PBEsol+DMFT run on Au3Mn, film with its surfaces parallel to the (0001) planes, t ≈ 9 Å, outermost Au atoms replaced with Pd finished: largest long-lived d-shell local moment in the paramagnetic state = 4.189 Bohr magnetons, largest unscreened (instantaneous) d-shell local moment = 4.247 Bohr magnetons